{"formula": "isolated neutral Ag–Cs atom pair", "case": "lowest-lying state found, unrestricted orbitals", "xc": "scalar-relativistic r2SCAN", "net number of unpaired spins (1.5 Å apart)": 0.00, "net number of unpaired spins (1.6 Å apart)": 0.00, "net number of unpaired spins (1.8 Å apart)": 0.00, "net number of unpaired spins (2 Å apart)": 0.00, "net number of unpaired spins (2.2 Å apart)": 0.00, "net number of unpaired spins (2.4 Å apart)": 0.00}
{"formula": "isolated neutral Sn–Au atom pair", "case": "lowest-lying state found, unrestricted orbitals", "xc": "scalar-relativistic LDA", "remark": "unlike r2SCAN's", "net number of unpaired spins (0.6 Å apart)": 3, "net number of unpaired spins (1.4 Å apart)": 1}
{"formula": "isolated neutral Mg–Ga atom pair", "case": "lowest-lying state found, unrestricted orbitals", "xc": "scalar-relativistic CCSD(T)", "remark": "unlike r2SCAN's", "net number of unpaired spins (1.8 Å apart)": 1}
{"formula": "neutral Cu atom interacting with a second neutral Cu atom in vacuum", "case": "lowest-lying state found, unrestricted orbitals", "xc": "scalar-relativistic r2SCAN", "net number of unpaired spins (0.6 Å apart)": 0.00, "net number of unpaired spins (0.7 Å apart)": 2, "net number of unpaired spins (0.8 Å apart)": 4, "net number of unpaired spins (0.9 Å apart)": 2, "net number of unpaired spins (1 Å apart)": 2, "net number of unpaired spins (1.3 Å apart)": 0.00}